Calculated properties

Within r2SCAN+rVV10, a free-standing (101) film of 5 cation layers cut from tetragonal (P42/nmc) ZrO2 (indexed on a 3.6 × 3.6 × 5.2 Å cell, with 3 NH3 taken up on each face per 45 Å² cell) (remark: not checked against measurements; it may have no barrier to the lower form; only metastable) is found to have a specific surface energy (mean of both faces, relative to the crystal and free NH3 at 0 K) of 0.45 J m-2, an excess energy over the bulk monoclinic (P21/c) polymorph and free NH3 molecules at 0 K of 189.6 meV per cation, an E_ads per NH3 on the clean slab (negative if exothermic) of -0.953 eV and an E − E_min (E_min: lowest energy found for this film) of 3 meV per cation.
cyclo[C(C(C)(CH3))CHCHC(CH2)CHCH]_ad + O_ad → cyclo[C(C(C)(CH2))CHCHC(CH2)CHCH]_ad + OH_ad on the (0001) surface of Ru was studied in harmonic transition-state theory on optB88-vdW//rev-vdW-DF2 (remark: the same calculation in rev-vdW-DF2 missed its lab check on barriers; the barrier may be too low, as DFT didn't follow the whole path), where its log10 k_fwd (s⁻¹ per site, unit coverages) at 200 °C equals -2.3, its log10 k_fwd (s⁻¹ per site, unit coverages) at 300 °C equals 0.4, its log10 k_fwd (s⁻¹ per site, unit coverages) at 400 °C equals 2.3 and its log10 of the backward rate constant in site⁻¹ s⁻¹ at 300 °C and unit coverages equals 7.3.
Within HSE06 on r2SCAN geometries, a Zn atom (bonded to 4 O and 1 H; to 3 O without the defect; 1.76 Å from the defect) at an O vacancy holding one H (charge +1; as H on metal; the missing O was bonded to 1 Ga and 2 Zn; nearest metals Zn at 2.1 Å, Ga at 2.2 Å, Zn at 2.5 Å, Zn at 3.3 Å and Ga at 3.8 Å) in a-InGaZnO4 at a low density of 5.53 g/cm³ (remark: such values missed their lab check; a learned potential made the glass; includes a lasting rearrangement of the glass) is found to have a ⁶⁷Zn quadrupolar coupling constant C_Q of 28.9 MHz.
Within PBEsol ΔSCF on r2SCAN geometries, a pair made of Cu on the Zn site and an O monovacancy in B4 ZnO (charge +1, atom: O with 4 Zn at 1.90 to 2.01 Å, 3.2 Å from the defect) (remark: such values missed their lab check) is found to have an O 1s core-electron binding energy shift (ΔCEBE) relative to the pristine lattice of 0.59 eV.
The reaction Si-O + H2O → Si-OH + H-O of one molecule with one Si-O bond in amorphous phase of Si2N2O (one bond chosen for a low TS, 1.63 Å long, coordination 3 O + 1 N at the attacked Si and 2 Si at the leaving O, angle at that O 120°) was studied in r2SCAN+rVV10 (remark: this method missed its lab check on reaction energies; a learned potential made the glass; the attacked bond doesn't fully break), where its Gibbs energy of reaction ΔrG (25 °C, all partial pressures 1 bar) equals -0.19 eV, its Gibbs energy of reaction ΔrG (400 °C, all partial pressures 1 bar) equals 0.44 eV and its Gibbs energy of reaction ΔrG (900 °C, all partial pressures 1 bar) equals 1.24 eV.
the Ta adatom on Si-terminated CuAl2-type Ta2Si(211) (ideal cut) was studied in DFT-r2SCAN (remark: not checked against measurements; its lowest form is Ta on Si's site plus Si adatom; may include the magnetism of the slab's underside; another, rearranged cut of this plane is lower; this ideal face wouldn't be stable in equilibrium), where its ν0 across [-111] from the Vineyard formula equals 41 THz and its imaginary frequency at the top of the migration barrier across [-111], given as a positive number equals 2.4 THz.
Within r2SCAN+rVV10, the reaction O-[C5H13O2Si]* + Hf(MeCp)2Me(OMe) → O-Hf(MeCp)2(OMe)* + [C5H13O2Si]Me (Hf(MeCp)2Me(OMe) = methoxo(methyl)bis(methylcyclopentadienyl)hafnium) at a full inhibitor layer of trimethoxy(propyl)silane (bound by Si(nPr)(OMe)3 + H* → SiC5H13O2* + CH4O; 2.8 per nm²) on amorphous SiO2 surface bearing 4.1 OH groups per nm² (A = 1.45 nm² per cell) (remark: not checked against measurements; from a constrained structure, not a true saddle; one patch of a glass that a learned potential made; the slab has a lower form) is found to have a ΔE‡ relative to the separated reactants of 3.06 eV and an Ea from the adsorbed state of 3.76 eV.
Within ωB97M-V//ωB97X-D3(BJ), the dipolar dissociation (DD) channel e⁻ + RhOI2 → I⁻ + [RhOI]⁺ + e⁻ (gas phase) (remark: not checked against measurements; unsure, as CCSD(T) disagrees; a ground state's spin is unsure) is found to have a reaction threshold energy from thermochemistry at 0 K of 7.85 eV.
Fe on the Al site in alpha-Al2O3 (spin-polarized, total moment 4 μB at charge state -1 and 3 μB at charge state -2) was studied in DFT-r2SCAN (remark: such values missed their lab check), where its free-to-bound emission linewidth at 0 K (hole capture in charge state -2) equals 0.67 eV.
The etch reaction ZrF4(s) + 4 C2H6(g) → Zr(C2H5)4(g) + 4 HF(g) of bulk ZrF4 crystal (C2/c) was studied in rev-vdW-DF2//r2SCAN+rVV10 (remark: only r2SCAN+rVV10 has a lab check's verdict), where its energy change of the overall reaction per etched atom equals 11.98 eV.
Within transition-state theory on ωB97M-V//r2SCAN+rVV10, (cyclopentadienyl)tris(dimethylamido)hafnium adsorbed on a full inhibitor layer of trichloro(propyl)silane (bound by Si(nPr)Cl3 + H* → SiC3H7Cl2* + HCl; 2.6 per nm²) on NH2/NH-terminated amorphous Si3N4 (4.3 NH2/nm², 4.3 NH/nm²) (A = 1.16 nm² per cell) (remark: not checked against measurements; one patch of a glass that a learned potential made; the slab has a lower form; with estimated vibrations) is found to have an Arrhenius activation energy of molecular desorption at 250 °C of 0.83 eV, a log10(k_des/s⁻¹) for molecular desorption at 150 °C of 9.2, a log10(k_des/s⁻¹) for molecular desorption at 250 °C of 11.1 and a log10(k_des/s⁻¹) for molecular desorption at 350 °C of 12.4.
Within DD-PBE0, amorphous Ga2O3 with one O atom replaced by N (O site with O–Ga bonds of 1.81, 1.87 and 1.92 Å before defect formation, εF at the CBM, μ = ½E(N2) and ½E(O2)) (remark: a learned potential made the glass; not checked against measurements, and a related check on crystals missed; a single hole may be bound too weakly; one site in one model) is found to have a defect formation energy, q = 0 of 4.91 eV.
the loss of one H atom from adsorbed CH3CHCH2N(CH3)CH3 to the Ni/Si-terminated NiSi(111) surface, leaving CH3N(CH3)CH2CHCH2* and H* was studied in rev-vdW-DF2, where its length of the breaking C-H bond in the transition state equals 1.93 angstrom, its imaginary frequency of the transition state (magnitude, rigid slab) equals 600 cm⁻¹, its net Bader charge of the adsorbate at the transition state equals -0.88 e and its change in forward activation energy on including zero-point energy equals -0.20 eV.
A substitutional Cu atom in diamond cubic Si (Fd-3m) (charge 0, spin 1/2, about Cs symmetry, nucleus: Si with 3 Si at 2.34 to 2.37 Å and 1 Cu at 2.37 Å, with the most spin, mean of 2 alike) was studied in r2SCAN on HSE06 geometries (remark: not the lowest state that a search found; not HSE06's ground state; may be spin-contaminated; sensitive to the k-mesh; rough, as it's sensitive to the k-mesh; the isotropic part lacks core polarization), where its Fermi-contact hyperfine coupling a for silicon-29 equals -98.5 MHz and its anisotropic ²⁹Si hyperfine constant b (A∥ = a + 2b) equals -22.2 MHz.
Within DFT-r2SCAN, an O atom (neighbours Ga at 1.84 Å (which has 3 O), Zn at 1.90 Å (4 O), Zn at 1.94 Å (4 O); 5.69 Å from the defect) at an O vacancy holding one H (charge 0; as H on metal; the missing O was bonded to 1 Ga and 3 Zn; nearest metals Zn at 1.7 Å, Zn at 2.0 Å, Ga at 2.2 Å, Zn at 2.3 Å and Ga at 3.3 Å) in amorphous oxide of Ga and Zn in the atomic ratio 1:1 (remark: not checked against measurements; a learned potential made the glass; this form is never the stable one in HSE06) is found to have a ¹⁷O isotropic hyperfine coupling constant of -50.3 MHz, a smallest-magnitude principal value of the ¹⁷O hyperfine tensor of -39.0 MHz, a ¹⁷O hyperfine tensor eigenvalue of second-largest magnitude of -39.4 MHz and a largest-magnitude principal value of the ¹⁷O hyperfine tensor of -72.5 MHz.
An N atom (bonded to 2 C and Si, and to Ti of the surface) of intact adsorbed SiMe2(NMe2)2 on clean C54-TiSi2(001) (areal coverage of 0.64 per square nanometer) was studied in r2SCAN on r2SCAN+rVV10 geometries (remark: the thin slab distorts; the surface is metastable, as it has a lower form), where its Bader effective charge of nitrogen in the ground state equals -1.47 e.